First-principles data

PbSi$_7$C$_3$Ge$_5$ (R3m, no. 160), under an applied pressure of 8 GPa by r2SCAN -> volume change -7.080 %
SO$_2$ (sulphur dioxide) (Aea2, no. 41), under an applied pressure of 2 GPa by GW (G₀W₀@r2SCAN) -> calculated VBM–CBM gap 6.03 eV